[DFT-LDA] cubic SnSe₂O₆ (Pa3̄, cubic): formation energy = -1.1 eV/atom
[vdW-DF-C09] Y2Mg3Cd5 (Amm2): formation energy = -0.1 eV/atom
[DFT (PBE)] rhombohedral Pb₇S₄Se₃ (R3̄m, rhombohedral), ordered R3̄m structure with 29% unlike-atom pairs: formation energy = -0.6 eV/atom
[PET-OMat-S (machine-learned potential)] trigonal ordered NaGaS₀.₂₅Se₁.₇₅ (P3m1, trigonal) (remark: doubtful: it includes the strain energy of another functional's geometry): formation energy = -0.2 eV/atom
[AM05] monoclinic ordered In₀.₅Al₀.₅N (Cm, monoclinic) (remark: doubtful: it includes the strain energy of another functional's geometry): formation energy = -0.6 eV/atom
[MACE-MPA-0 (machine-learned potential)] monoclinic ordered Mg₀.₂₅Cd₀.₂₅Zn₀.₅O (Pm, monoclinic): formation energy = -1.7 eV/atom
[SevenNet-l3i5 (machine-learned potential)] monoclinic Sn₂Ge₅Se₇ (C2/m, monoclinic): formation energy = -0.3 eV/atom
[DFT (PBE)] orthorhombic PbSnO₂S (Amm2, orthorhombic): formation energy = -0.9 eV/atom